According to r²SCAN+rVV10, a substrate-free film of 8 cation planes cut parallel to (100) from a halite-type MgO crystal (Fm-3m) (2 by 2 cell, top and bottom faces each with 2 × (O removed, NH put in its place) per 35 Å² cell) (remark: not checked against measurements) has an average bond distance in metal layer 1 counting inward from the surface (mean of top and bottom) of 2.099 Å, an average bond distance in metal layer 2 counting inward from the surface (mean of top and bottom) of 2.101 Å, an average bond distance in metal layer 3 counting inward from the surface (mean of top and bottom) of 2.093 Å and an average bond distance in metal layer 4 counting inward from the surface (mean of top and bottom) of 2.093 Å.
At the HSE06 on r²SCAN geometries level, an O atom (bonded to 4 Zn; 3.19 Å from the defect) at interstitial H (charge -1; as H on metal; nearest metals Zn at 1.7 Å, Zn at 1.9 Å, Zn at 2.3 Å, Zn at 2.6 Å and Zn at 3.1 Å) in amorphous oxide of In and Zn in the atomic ratio 1:5 (remark: such values missed their lab check; a learned potential made the glass; usually not the lowest form at this charge) shows a ¹⁷O quadrupole coupling constant (C_Q) of -2.05 MHz.
According to DFT-HSE06, interstitial nitrogen in bixbyite In<sub>2</sub>O<sub>3</sub> (charge 0, spin 1/2, about C1 symmetry, nucleus: In with 6 O at 2.12 to 2.34 Å and 1 N at 2.13 Å, 2.13 Å from the atom with the most spin) (remark: the isotropic part lacks core polarization) has an isotropic part of the ¹¹⁵In hyperfine interaction of -85.7 MHz and an axial hyperfine parameter b for indium-115 (with A∥ = a + 2b) of -1.59 MHz.
According to optB88-vdW//rev-vdW-DF2, an adlayer of atomic F on Al/Ni-terminated NiAl(110) (0.94 nm² cell) (remark: not checked against measurements; the surface itself rearranges; at best metastable in rev-vdW-DF2) has a mean reaction energy per adsorbate for forming the adlayer from F<sub>2</sub>(g), at 12.8 nm⁻² of -3.98 eV.